{"formula": "amorphous 5:1:6 indium-gallium-zinc oxide", "case": "In atom (bonded to 5 O; 3.31 Å from the defect) at an O vacancy (charge +2; the missing O was bonded to 2 In and 2 Zn; nearest metals Zn at 2.1 Å, In at 2.2 Å, In at 2.3 Å, Zn at 2.4 Å and Zn at 3.2 Å)", "xc": "DFT (r2SCAN)", "remark": "not checked against measurements; a learned potential made the glass; without the cell's charged background, about 0.2 eV higher per unit of positive charge; with the core hole its sign may differ", "initial-state chemical shift of the In 1s binding energy from its mean in the defect-free film [eV]": -0.28, "initial-state ΔBE(In 1s) vs. the same atom without the defect [eV]": -0.23}
{"formula": "amorphous In-Ga-O with In:Ga = 2:1", "case": "In atom (bonded to 6 O; 3.56 Å from the defect) at an O vacancy holding two H (charge 0; as two H on metals; the missing O was bonded to 2 In and 2 Ga; nearest metals In at 1.9 Å, Ga at 2.1 Å, In at 2.1 Å, Ga at 2.9 Å and Ga at 3.4 Å)", "xc": "DFT (r2SCAN)", "remark": "not checked against measurements; a learned potential made the glass; includes a lasting rearrangement of the glass; with the core hole its sign may differ", "initial-state chemical shift of the In 1s binding energy from its mean in the defect-free film [eV]": -0.70, "initial-state ΔBE(In 1s) vs. the same atom without the defect [eV]": -0.19}
{"formula": "amorphous In-Ga-Zn oxide (In:Ga:Zn = 3:1:1)", "case": "In atom (bonded to 5 O; 3.75 Å from the defect) at interstitial H (charge -1; as H on metal; nearest metals Ga at 1.8 Å, In at 1.9 Å, Zn at 3.0 Å, In at 3.4 Å and In at 3.4 Å)", "xc": "DFT (r2SCAN)", "remark": "not checked against measurements; a learned potential made the glass; usually not the lowest form at this charge; without the cell's charged background, about 0.2 eV higher per unit of positive charge; with the core hole its sign may differ", "initial-state chemical shift of the In 1s binding energy from its mean in the defect-free film [eV]": 0.07, "initial-state ΔBE(In 1s) vs. the same atom without the defect [eV]": 0.06}
{"formula": "amorphous In-Ga-O with In:Ga = 3:1", "case": "In atom (bonded to 5 O; to 6 O without the defect; 3.92 Å from the defect) at an O vacancy holding one H (charge -1; as H on metal; the missing O was bonded to 2 In and 2 Ga; nearest metals Ga at 1.8 Å, In at 2.3 Å, In at 2.6 Å, Ga at 3.4 Å and Ga at 3.5 Å)", "xc": "DFT (r2SCAN)", "remark": "not checked against measurements; a learned potential made the glass; the structure isn't a minimum in HSE06; it may ionize in a larger cell; metals trap two of the electrons, and in HSE06 such forms are almost never as stable as charge +1; includes a lasting rearrangement of the glass; without the cell's charged background, about 0.2 eV higher per unit of positive charge; with the core hole its sign may differ", "initial-state chemical shift of the In 1s binding energy from its mean in the defect-free film [eV]": 0.28, "initial-state ΔBE(In 1s) vs. the same atom without the defect [eV]": 0.13}
{"formula": "amorphous In-Zn-O with In:Zn = 1:1", "case": "In atom (bonded to 5 O; to 6 O without the defect; 2.03 Å from the defect) at an O vacancy (charge 0; the missing O was bonded to 3 In and 1 Zn; nearest metals Zn at 1.6 Å, In at 2.0 Å, In at 2.0 Å, In at 2.9 Å and In at 3.1 Å)", "xc": "DFT (r2SCAN)", "remark": "not checked against measurements; a learned potential made the glass; with the core hole its sign may differ", "initial-state chemical shift of the In 1s binding energy from its mean in the defect-free film [eV]": 0.47, "initial-state ΔBE(In 1s) vs. the same atom without the defect [eV]": 0.49}
{"formula": "amorphous 1:1:4 indium-gallium-zinc oxide", "case": "In atom (with a share of the trapped electrons; neighbours O at 2.07, 2.11 and 2.19 Å; nearest metal In at 2.75 Å; 4.09 Å from the defect) at interstitial H (charge -1; as a hydroxyl; nearest metals Zn at 2.5 Å, In at 2.6 Å, Zn at 2.9 Å, In at 2.9 Å and Zn at 3.4 Å)", "xc": "DFT (r2SCAN)", "remark": "not checked against measurements; a learned potential made the glass; metals trap two of the electrons, and in HSE06 such forms are almost never as stable as charge +1; includes a lasting rearrangement of the glass; without the cell's charged background, about 0.2 eV higher per unit of positive charge; with the core hole its sign may differ", "initial-state chemical shift of the In 1s binding energy from its mean in the defect-free film [eV]": 0.43, "initial-state ΔBE(In 1s) vs. the same atom without the defect [eV]": -0.10}
{"formula": "amorphous 2:1:3 indium-gallium-zinc oxide", "case": "In atom (bonded to 6 O; 3.72 Å from the defect) at interstitial H (charge -1; as a hydroxyl; nearest metals Zn at 2.5 Å, Zn at 2.6 Å, Zn at 2.6 Å, Ga at 2.7 Å and In at 2.7 Å)", "xc": "DFT (r2SCAN)", "remark": "not checked against measurements; a learned potential made the glass; it may ionize in a larger cell; metals trap two of the electrons, and in HSE06 such forms are almost never as stable as charge +1; without the cell's charged background, about 0.2 eV higher per unit of positive charge; with the core hole its sign may differ", "initial-state chemical shift of the In 1s binding energy from its mean in the defect-free film [eV]": 0.41, "initial-state ΔBE(In 1s) vs. the same atom without the defect [eV]": 0.11}
{"formula": "amorphous In-Zn oxide (In:Zn = 2:1)", "case": "In atom (bonded to 5 O; 3.56 Å from the defect) at an O vacancy holding two H (charge +2; as one H on metal and a hydroxyl; the missing O was bonded to 3 In and 1 Zn; nearest metals In at 2.1 Å, In at 2.1 Å, In at 2.6 Å, Zn at 2.9 Å and In at 3.2 Å)", "xc": "DFT (r2SCAN)", "remark": "not checked against measurements; a learned potential made the glass; without the cell's charged background, about 0.2 eV higher per unit of positive charge; with the core hole its sign may differ", "initial-state chemical shift of the In 1s binding energy from its mean in the defect-free film [eV]": 0.24, "initial-state ΔBE(In 1s) vs. the same atom without the defect [eV]": 0.23}
{"formula": "amorphous In-Zn-O with In:Zn = 1:2", "case": "In atom (bonded to 5 O and 1 H; to 6 O without the defect; 2.06 Å from the defect) at an O vacancy holding one H (charge -1; as H on metal; the missing O was bonded to 2 In and 2 Zn; nearest metals Zn at 1.9 Å, In at 2.1 Å, Zn at 2.4 Å, In at 2.5 Å and Zn at 2.9 Å)", "xc": "DFT (r2SCAN)", "remark": "not checked against measurements; a learned potential made the glass; it may ionize in a larger cell; metals trap two of the electrons, and in HSE06 such forms are almost never as stable as charge +1; includes a lasting rearrangement of the glass; without the cell's charged background, about 0.2 eV higher per unit of positive charge; with the core hole its sign may differ", "initial-state chemical shift of the In 1s binding energy from its mean in the defect-free film [eV]": -0.02, "initial-state ΔBE(In 1s) vs. the same atom without the defect [eV]": 0.16}
{"formula": "amorphous In-Ga-Zn oxide (In:Ga:Zn = 1:2:1)", "case": "In atom (bonded to 6 O; 3.96 Å from the defect) at interstitial H (charge -1; as H on metal; nearest metals Ga at 1.6 Å, Ga at 1.8 Å, Ga at 2.8 Å, In at 3.0 Å and Ga at 3.2 Å)", "xc": "DFT (r2SCAN)", "remark": "not checked against measurements; a learned potential made the glass; usually not the lowest form at this charge; without the cell's charged background, about 0.2 eV higher per unit of positive charge; with the core hole its sign may differ", "initial-state chemical shift of the In 1s binding energy from its mean in the defect-free film [eV]": 0.19, "initial-state ΔBE(In 1s) vs. the same atom without the defect [eV]": -0.16}
{"formula": "amorphous 2:3:1 indium-gallium-zinc oxide", "case": "In atom (bonded to 5 O; 3.77 Å from the defect) (the lower in shift of 2 such) at interstitial H (charge -1; as H on metal; nearest metals Ga at 1.6 Å, In at 2.0 Å, Zn at 3.0 Å, Ga at 3.1 Å and In at 3.5 Å)", "xc": "DFT (r2SCAN)", "remark": "not checked against measurements; a learned potential made the glass; usually not the lowest form at this charge; includes a lasting rearrangement of the glass; without the cell's charged background, about 0.2 eV higher per unit of positive charge; with the core hole its sign may differ", "initial-state chemical shift of the In 1s binding energy from its mean in the defect-free film [eV]": -0.16, "initial-state ΔBE(In 1s) vs. the same atom without the defect [eV]": 0.04}
{"formula": "am-In₂O₃", "case": "In atom (bonded to 5 O; to 6 O without the defect; 2.17 Å from the defect) at an O vacancy holding one H (charge +1; as H on metal; the missing O was bonded to 3 In; nearest metals In at 2.1 Å, In at 2.2 Å, In at 2.3 Å, In at 3.1 Å and In at 3.2 Å)", "xc": "DFT (r2SCAN)", "remark": "not checked against measurements; a learned potential made the glass; without the cell's charged background, about 0.2 eV higher per unit of positive charge; with the core hole its sign may differ", "initial-state chemical shift of the In 1s binding energy from its mean in the defect-free film [eV]": 0.67, "initial-state ΔBE(In 1s) vs. the same atom without the defect [eV]": 0.43}